Simulation summary

clean (111) facet of Cu2O, ordered monolayer of the amine C18H39N (R-NH2 → RNH2*, R = octadecyl), packing density 4.84 molecules/nm², 3 per supercell; r²SCAN+rVV10 on rev-vdW-DF2 geometries (remark: not checked against measurements; a non-stoichiometric surface may be more stable; not every molecule is bonded to the surface; includes a rearrangement of the surface); average reaction energy per adsorbate (uncoated surface and gas as reference, negative = favourable) -2.77 eV
Si(111) with a full monolayer of atomic H in atop positions, ordered monolayer of the alkene C14H12 (Si-H* + R-CH=CH2 → Si-CH2CH2R*, R = biphenyl-4-yl), packing density 5.21 molecules/nm², 2 per supercell; optB88-vdW on rev-vdW-DF2 geometries (remark: not checked against measurements); average reaction energy per adsorbate (uncoated surface and gas as reference, negative = favourable) -1.94 eV